crystal	space group	case	method	remark	average potential for lithium uptake down to 1.5 V in the random phase approximation [V]
FePO4	C2221	reaction: cathode_Li	the RPA on a reaction (on r²SCAN's orbitals, with some energies from r²SCAN+U)	from its rivals	2.81
aluminum tin fluoride (Al₃Sn₂F₁₇)	P1̄	-	the RPA on a reaction (on r²SCAN's orbitals, with some energies from r²SCAN)	from its rivals and with the correction of another form of a product	3.27
SnP2O7	R-3	reaction: cathode_Li	the RPA on a reaction (on r²SCAN's orbitals, with some energies from r²SCAN)	from its rivals	2.75
Co₃(BO₃)₂	Pnnm	-	the RPA on a reaction (on r²SCAN's orbitals, with some energies from r²SCAN+U)	from its rivals	2.38